Computed values

r²SCAN+rVV10 run on bilayer of WSiGeN4 (N-Si-N-W-N-Ge-N from the bottom) on WSi2N4 with its upper layer shifted 5/12 of the cell's long diagonal from AbBcBbA AcCbCcA stacking, sites lettered from the bottom, anions in capitals, strained to a common lattice, AbBcBbA BaAcAaB is at 1/3 (remark: not checked against measurements) finished: stacking energy relative to AbBcBbA BaAcAaB = 15.76 meV per unit cell, vdW gap d_vdW (atomic plane to atomic plane) = 2.961 Å, out-of-plane potential difference (top minus bottom, in vacuum) = -553.7 mV